| Formula | Space group | System | Functional | Remark | Result |
|---|---|---|---|---|---|
| gas-phase ion-pair formation e⁻ + TiCl(NMe2) → TiCl⁻ + NMe2⁺ (rearranged) + e⁻ | - | - | B2GP-PLYP-D3(BJ)//ωB97X-D3(BJ) | not checked against measurements | 0 K thermochemical threshold energy 8.23 eV |
| amorphous Zr₄₁Si₁₁N₄₈ with one added Ti atom | - | geometry-optimized from the largest cavities, site average | r²SCAN | this method missed its lab check; a learned potential made the glass; the electronic state varies in some hops; an estimate, as the glass settled further at some sites; single hops understate the barrier to diffusion | insertion energy at the transition state of the easiest hop, with respect to bulk Ti 0.63 eV |
| amorphous SiO2 with 2.1 OSiMe3 and 2.1 OH per nm² | - | recoil ejection of OH from the surface, kick along the outward normal to the group OH as a whole, which has 1 O-Si bond to the surface and whose O lies 4.09 Å below the highest atom, 1.45 nm² cell at 0 K, one trajectory after a recoil of 8.33 eV | r2SCAN molecular dynamics | may be off, as the trajectory didn't conserve energy well; a learned potential made the glass | height gain of the OH after 200.13 fs 3.51 angstrom; height gain of the OH after 288.63 fs 4.00 angstrom; height gain of the OH after 366.63 fs 4.50 angstrom; height gain of the OH after 428.13 fs 5.00 angstrom; height gain of the OH after 486.63 fs 5.51 angstrom; height gain of the OH after 557.13 fs 6.00 angstrom |
| interstitial O near the SiO₂/Si(111) interface | - | 0.5 Å from interface 2 into the Si, q = 0: bonded to 2 Si, q = -2: bonded to 2 Si | r²SCAN | one site in one model; one charge is only metastable; its depth differs with its charge; the same calculation in HSE06 missed its lab check | 0/-2 trap level above the silicon valence band edge 2.29 eV |
| amorphous In-Ga mixed oxide with a molar In-to-Ga ratio of 2:1 | - | O atom (bonded to 3 In and 1 Ga; 2.64 Å from the defect) at interstitial H (charge -1; as H on metal; nearest metals In at 1.8 Å, In at 2.0 Å, Ga at 2.7 Å, In at 3.5 Å and In at 3.6 Å) | r²SCAN | such values missed their lab check; a learned potential made the glass; usually not the lowest form at this charge; includes a lasting rearrangement of the glass | oxygen-17 quadrupolar coupling C_Q 1.11 MHz; η (EFG) 0.81 |
| bare (0001)-oriented ruthenium surface | - | ordered monolayer of the phosphonic acid C18H39O3P (R-PO(OH)2 → RPO3* + H2, R = octadecyl) | rev-vdW-DF2 | not checked against measurements; a small difference, which magnifies errors | reaction energy per additional molecule as coverage goes from 3.17 to 3.97 nm⁻² (negative if favourable) -4.0 eV; reaction energy per additional molecule as coverage goes from 3.97 to 4.54 nm⁻² (negative if favourable) -3.6 eV |
| amorphous Ga-Zn mixed oxide with a molar Ga-to-Zn ratio of 1:5 | - | Zn atom (bonded to 4 O; 2.58 Å from the defect) at an O vacancy holding two H (charge +2; as one H on metal and a hydroxyl; the missing O was bonded to 1 Ga and 3 Zn; nearest metals Ga at 1.8 Å, Zn at 1.9 Å, Zn at 2.5 Å, Ga at 3.2 Å and Zn at 3.2 Å) | r²SCAN | not checked against measurements; a learned potential made the glass; without the cell's charged background, about 0.2 eV higher per unit of positive charge; with the core hole its sign may differ | initial-state zinc 1s core-electron binding energy minus its mean value in the film without defects -0.02 eV; Zn 1s binding energy shift without final-state effects, relative to the same atom in the absence of the defect 0.26 eV |
| m-HfO₂(1̄11) surface with mixed hydroxylation, 2.3 bridging and 2.3 terminal OH per nm² | - | reaction O-SiH2(NEt2)* + H2O → O-SiH2(OH)* + HNEt2 (co-reactant's ligand exchange; following O-H* + SiH2(NEt2)2 → O-SiH2(NEt2)* + HNEt2; the grafted Si is bonded to one O of the surface), cell cross-section 1.31 nm² parallel to the surface | ωB97M-V//r2SCAN+rVV10 | not checked against measurements; the by-product is still bonded | reaction energy excluding product desorption (separated reactants to adsorbed products) -0.54 eV; energy required to desorb the gaseous product 0.16 eV |
| beta-Ga₂O₃ | C2/m, #12 | beryllium–chlorine defect pair (Be_Ga–Cl_O), charge +2, at a 4-fold site of Ga and a 3-fold site of O, C1 symmetry, local vibrational mode: the highest of 2 | r²SCAN | its lab check passed, but had no case like this; the ground state's spin is unsure | harmonic vibrational frequency 890 cm^-1 |
| Bi/Hf(0001) (single adatom, B step, triangular microfacet) | - | - | GGA-PBEsol | the same calculation in r2SCAN+rVV10 missed its lab check on metal adatoms | adatom adsorption energy at the lower step edge, referenced to the isolated atom (negative if bound) -4.882 eV |
| bare (111)-oriented platinum surface | - | ordered monolayer of the carboxylic acid C12H22O2 (R-COOH → RCOO* + ½ H2, R = undec-10-enyl), coverage 3.75 molecules nm⁻², 1 per surface cell | r2SCAN+rVV10 on rev-vdW-DF2 geometries | not checked against measurements | ΔE_rxn per molecule (vs uncoated surface + gas, negative if favourable) -1.16 eV; work function Φ of the uncoated substrate 5.84 eV |
| S diffusion along the coincidence interface of Ir(111) with N-terminated TiN(111) | - | matched at 16:13 surface cells, rotated by 13.9°, TiN strained by 0.8% and 0.8% | RPBE | the same calculation in r2SCAN missed its lab check; an idealized interface | sum of migration energy along [1̄01] and any defect formation energy 1.29 eV; sum of migration energy along [12̄1] and any defect formation energy 1.29 eV; minimum activation energy over directions, referenced to bulk diffusion -1.34 eV; effective boundary activation energy with segregation, Q_gb + E_seg, minus the bulk activation energy (lowest-Q direction) -3.60 eV |
| bare Ag(111) | - | reaction NH3 → NH2* + H* (dissociative adsorption), 1.15 nm² cell | r2SCAN+rVV10 | this method missed its lab check on barriers | activation energy from the adsorbed state 2.19 eV; energy of the transition state above the separated reactants 1.60 eV; activation energy of the reverse reaction 0.82 eV |
| amorphous InGaZnO4 of low density (5.24 g/cm³) | - | O atom (neighbours Ga at 1.82 Å (which has 4 O), Ga at 1.85 Å (4 O), Zn at 1.94 Å (4 O)), defect-free, quenched sample 7, 1 eV broadening, energy scale calibrated to ZnO's measured peak | r2SCAN with half a core hole | not checked against measurements; a learned potential made the glass | oxygen K-edge photoabsorption cross section at peak 1 of 2 1.19 Mb; O K-edge XAS peak cross-section (peak 2 of 2) 1.24 Mb |
| bare amorphous Al2O3 | - | surface Al atom (bonded to 4 O; 2.4 Å below the adsorbate-free surface's top heavy atom) beside reacted InMe3 (split into C2H6In (on O) and CH3 (on Al)), coverage 0.90 per nm² | PBEsol ΔSCF on r2SCAN+rVV10 geometries | its lab check passed, but had no case like this; one small patch, and a learned potential made the glass; its calibration, in a metal, may not carry over; other products may be lower | binding energy E_b of the aluminum 2p3/2 level with respect to the vacuum level of the surface without adsorbates (calibrated to one measured line) 80.07 eV |
| MgO | - | fluorine–gallium defect pair (F_O–Ga_Mg), charge +1, spin 1/2, about C4v symmetry, nucleus: O with 6 Mg at 2.07 to 2.14 Å, 3.67 Å from the atom with the most spin, mean of 4 alike | r2SCAN on HSE06 geometries | this charge is never the stable one | ¹⁷O nuclear quadrupole coupling e²Qq/h -0.33 MHz; integrated spin magnetization in the atom's Voronoi volume 0.003 electrons |
| bare NiO(100) surface | - | reaction Ni* + 2 HCl(g) + PMe3(g) → Ni vacancy holding 2 H + NiCl2(PMe3)(g) at a top Ni atom (originally bonded to 5 O), simulation cell with a 1.38 nm² cross-section parallel to the surface | ωB97M-V//r2SCAN+rVV10 | not checked against measurements; a structure isn't fully relaxed; another spin state is close in energy | energy of the overall reaction per atom removed -0.48 eV |
| bare rutile GeO2(110) | - | ordered monolayer of the amine C10H6F17N (R-NH2 → RNH2*, R = 1H,1H,2H,2H-perfluorodecyl), 2.24 molecules per nm², 2 per cell | rev-vdW-DF2 | this kind of calculation missed its lab check; sensitive to the slab's thickness; such changes were mostly too negative | ΔWF upon coating (vacuum-level offset, band bending not included) -1.56 eV |
| the reaction Mo(PhEt)2* → Mo(cyclo[C(CHCH3)CHCHCHCHCH])(PhEt)* + H* on Mo(110) precovered with 9.1 CO per nm² | - | 1.75 nm² cell, PhEt: ethylbenzene | rev-vdW-DF2 | this method missed its lab check on clean surfaces' barriers; any barrier to entering the layer is left out | transition-state energy relative to the gas-phase reactant -1.40 eV |
| ScCl₂(H₂O)-OSc(OH)₂(H₂O) cluster model of Sc₂O₃ at the second transition state of scandium–oxygen bond scission by HF₂⁻ in aqueous medium | - | 3 further explicit waters, etchant at 1 mol/L, a path on which the metal first binds the new group; at this point: Sc-F forms | B3LYP-D4/C-PCM | - | scandium–oxygen separation along the bond to the leaving group 2.070 angstrom; absolute value of the imaginary frequency 73 cm^-1; scandium–fluorine separation along the forming bond 3.541 angstrom; entering group–reaction centre–leaving group angle 74 degrees |
| As-site vacancy near the interface of Al₂O₃ atop As-terminated In₀.₅Ga₀.₅As(001) | - | 6.8 Å into the In0.5Ga0.5As from interface 1, the upper As-terminated (001) face of In0.5Ga0.5As against Al2O3, at a site bonded to 2 Ga + 2 In, Fermi level at the VBM of In0.5Ga0.5As, against grey As | HISS | one site in one model; not checked against measurements | E_f (q = +3) 2.47 eV; E_f (q = +2) 2.67 eV; E_f (q = +1) 2.29 eV; E_f (q = 0) 3.26 eV; E_f (q = -1) 4.23 eV |
| HF-induced splitting of SiF₃-NHBH₂ (SiBN model cluster) at its Si–N bond with H₃O⁺ as co-reactant under aqueous conditions | - | associative mechanism, 3 additional explicit waters, preformed etchant complex at 1 mol/L | PBE0-D3(BJ)/SMD//B3LYP-D4 | this method missed its lab check | ΔG_RC relative to isolated reactants (T = 25 °C) 28.1 kJ mol⁻¹; G(TS1) − G(separated reactants) for Si–F bond formation with H transfer at 25 °C 44.6 kJ mol⁻¹; G_rel of the 1st intermediate (adduct, T = 25 °C, referenced to separated reactants) 38.2 kJ mol⁻¹; ΔG‡(TS2, H transfer) measured from the separated reactants at 25 °C 59.8 kJ mol⁻¹; relative free energy at 25 °C of the adduct formed as the second intermediate, with the sum of the isolated reactants set to zero 21.8 kJ mol⁻¹; ΔG_PC relative to isolated reactants (T = 25 °C) -10.5 kJ mol⁻¹ |
| Ta(110) with 0.8 F/nm² on the terrace | - | etch step *TaF2 + *F → TaF3(g) (the Ta is an adatom, and takes F from the terrace), simulation cell with a 1.23 nm² cross-section parallel to the surface | rev-vdW-DF2//r2SCAN+rVV10 | not checked against measurements | reaction energy with the products still adsorbed 0.74 eV; E_rxn to the adsorbed product (lowest-energy configuration found) 0.54 eV |
| bare β-Si3N4(0001) | - | Xe atom (bonded to Si of the surface) of reacted XeF2 (split into Xe (on Si) and 2 × F (on Si)), coverage 0.67 per nm² | r2SCAN on r2SCAN+rVV10 geometries | the surface is metastable, as it has a lower form; other products may be lower | atoms-in-molecules (AIM) charge on Xe in the ground state 0.10 e |